When a surface Zn atom (bonded to 3 O, and to O of the adsorbate; 1.7 Å below the adsorbate-free surface's top heavy atom) beside intact adsorbed RuO4 on bare amorphous InGaZnO4 (coverage 0.86 per nm²) is calculated with r2SCAN on r2SCAN+rVV10 geometries (remark: one small patch, and a learned potential made the glass), the ground-state partial charge on Zn from Bader analysis is 1.31 e and the Bader atomic charge q(Zn) in the core-hole final state, hole charge counted is 1.89 e.

When a S_O-Na_Zn pair in zinc(II) oxide (ZnO) (charge state +3) is calculated with r²SCAN, the mean Bader charge on 2 Zn atoms at 3.6 Å from the defect centre is 1.27 e, the net Bader charge of one oxygen atom located 4.0 Å from the centre of the defect is -1.27 e, the mean Bader charge on 2 O atoms at 4.1 Å from the defect centre is -1.28 e and the mean Bader charge on 2 Zn atoms at 4.1 Å from the defect centre is 1.20 e.